Simulation summary

Sr<sub>2</sub>TiPd<sub>3</sub>As<sub>4</sub> (P-4m2, no. 115); r²SCAN+rVV10; density of states within about 0.4 eV of the Fermi level: 0.438 states/eV per atom
Ta<sub>4</sub>AlSi (P4/mcc, no. 124); DFT-r2SCAN; lattice constant a: 6.250 Å; lattice constant c: 5.087 Å
NiCu<sub>3</sub> (C2/m, no. 12), V<sub>Cu</sub><sup>0</sup> (site 2 of 3), nickel-rich, 32 atoms/cell; DFT-r2SCAN; defect formation energy: 1.4 eV
YZr<sub>3</sub>C<sub>2</sub>S<sub>2</sub> (P3m1, no. 156); PET-MAD-S 1.6 (machine-learned potential); volume: 16 Å³ per atom
CrCdO<sub>6</sub>I (P312, no. 149), (11-20) surface plane, thickness t = 10.2 Å; PET-OMat-S (machine-learned potential) (remark: not the ground state); surface energy: 0.8 J/m²
AgNi5Te8 (I-4m2), neutral Te vacancy (next to 1 Ag and 3 Ni), 28-atom cell, from the pure elements; SevenNet-0 (machine-learned potential); defect formation energy: 0.6 eV
Zn2Al3GaSe8 (R-3m); GW (G₀W₀@HSE06); calculated band gap: 1.9 eV
Zr4NiAg (P4/mcc); PET-OMat-S (machine-learned potential); lowest optical phonon at the zone centre (negative if imaginary): 68.18 cm⁻¹
AlB2-type niobium diboride, Y<sub>Nb</sub>, dopant: Y, 4.17%; DFT-PBEsol; density of states within about 0.4 eV of the Fermi level: 0.319 states/eV per atom
La4CoTe2 (I4/mmm), (100) surface, 7.3 Å film; DFT-r2SCAN; density of states within about 0.2 eV of the Fermi level: 0.926 states/eV per atom
BaPt<sub>2</sub>In (P6<sub>3</sub>/mmc, no. 194), Rb<sub>Ba</sub>, 1/8 substitution; optPBE-vdW; density of states within about 0.4 eV of the Fermi level: 0.407 states/eV per atom
rutile vanadium dioxide (P4<sub>2</sub>/mnm, no. 136), (110) surface plane, thickness t = 9.6 Å; DFT-HSE06 (remark: doubtful: it includes the strain energy of another functional's geometry); surface energy: 0.3 J/m²
MgGa<sub>2</sub>Te<sub>4</sub> (R-3m, no. 166); r²SCAN+rVV10 (remark: doubtful: it includes the strain energy of another functional's geometry); energy of formation: -0.5 eV per atom
tetragonal scheelite bismuth orthovanadate, S<sub>O</sub>, dopant: S, 3.12%; DFT-r2SCAN; lattice constant a: 5.176 Å; lattice constant c: 11.82 Å; mean distance from the doped site to its nearest neighbour: 2.351 Å; change in volume per atom: 3.877 %
Ca<sub>2</sub>IrAuIn<sub>4</sub> (Pm, no. 6); PET-OMat-S (machine-learned potential); volume: 24 Å³ per atom
Hf<sub>2</sub>SnS<sub>3</sub>Se<sub>3</sub> (P3m1, no. 156), In<sub>Sn</sub>, 1/4 substitution; rVV10; substitution energy: 0.4 eV
Ba<sub>2</sub>PbSc<sub>4</sub>O<sub>9</sub> (R-3m, no. 166); DFT-HSE06 (remark: doubtful: the cell and its end members may not have kept one structure); energy of mixing from Ba3Sc4O9 and Pb3Sc4O9 in the R-3m structure: 29.54 meV/atom
TaWS<sub>4</sub> (Pmmn, no. 59), two-dimensional structure, number of layers: 3; r²SCAN+D3(BJ)+SOC; cleavage energy: 0.5 J/m²
SrCaHgP<sub>2</sub> (Cmc2<sub>1</sub>, no. 36), Na<sub>Sr</sub>, 1/6 substitution; DFT-r2SCAN; substitution energy: 2.4 eV
AgScO<sub>2</sub> (C2/m, no. 12); HISS; onset of strong absorption (10 per μm): 4.917 eV; reflectance at 589 nm: 13.54 %; refractive index at 589 nm: 2.164; extinction coefficient at 589 nm: 0.000; refractive index at 193 nm: 2.146; extinction coefficient at 193 nm: 1.562
SnPtO4 (C2/m); HSE06+D3; lattice constant a: 8.831 Å; lattice constant b: 3.154 Å; lattice constant c: 5.441 Å; density: 8.475 g/cm³; mean distance to the nearest neighbour: 2.026 Å; β of the conventional cell: 102.3 °
MgCdHgZnS4 (I-4); SOGGA; mean electron mass: 0.15 electron masses
Pd<sub>3</sub>CuZn (Cmcm, no. 63), (010) surface plane, thickness t = 8.3 Å; GAM; calculated band gap: 0.0 eV
Cd3HgSe4 (Pm), neutral Se vacancy (site 1 of 4), 32-atom cell, from the pure elements; DFT-PBEsol; defect formation energy: 2.0 eV